[rev-vdW-DF2] 3R-MoSe2 (R3m), 2D sheet, 2-layer slab (remark: doubtful): E_vac − E_VBM = 5.12 eV
[rev-vdW-DF2] orthorhombic lead bromide (PbBr2) (Cmce), 2D sheet, 2-layer slab: nearest-neighbor distance averaged over all atoms = 3.052 Å, thickness between the outermost atoms = 9.945 Å, average interlayer spacing = 6.533 Å
[PBE+D3(BJ)] orthorhombic nickel niobium sulfide (NiNb2S5) (Cmcm), 2D sheet, 2-layer slab: nearest-neighbor distance averaged over all atoms = 2.336 Å, thickness between the outermost atoms = 10.02 Å, average interlayer spacing = 5.981 Å
[MACE-MPA-0 (machine-learned potential)] monoclinic ordered Ge0.4Si0.6 (C2/m), (001)-oriented surface, slab thickness 5.3 Å, H-passivated: surface energy referenced to the bulk and molecular H2 = 0.297 J/m^2
[DFT-LDA] rutile-type O2Ru, nitrogen-for-oxygen substitution, substitution level 1/16 (remark: doubtful: it includes the strain energy of another functional's geometry): substitution energy = 2.22 eV
[PET-OMAD-S (machine-learned potential)] Pd2GeSi (Pmn21), (100) surface, 7.0 Å film: E_surf = 1.38 J/m^2
[GGA-PBEsol] CuIr3 (Pm-3m): incompressibility = 321 GPa
[MACE-MPA-0 (machine-learned potential)] trigonal cadmium mercury zinc telluride (CdHg2Zn3Te6) (P3m1), neutral antisite cadmium on the mercury sublattice (site 2 of 2), 36-atom cell, μ_i = μ_i(pure element): formation energy E_f = -0.61 eV